Computed values

1. SnO$_2$, two-dimensional (2D) nanosheet: PBEsol average electron effective mass 0.35 mₑ
2. ordered Na$_{0.5}$Li$_{0.5}$S (P3m1, #156): PBE calculated electronic band gap 1.1 eV